Simulation summary

| Formula | Space group | Case | Functional | Remark | E_f [eV per atom] |
|---|---|---|---|---|---|
| Na3S2O | P3 | - | r²SCAN | - | -1.11 |
| HfTa3Se8 | Pmmm | - | MACE-MPA-0 (machine-learned potential) | - | -0.72 |
| trigonal CdZnO₂ | P3m1 | - | MACE-MPA-0+D3(BJ) (machine-learned potential) | - | -1.32 |
| monoclinic In₄Se₃S | Cm | 2D slab, number of layers: 1 | TPSS | doubtful: it includes the strain energy of another functional's geometry | -0.52 |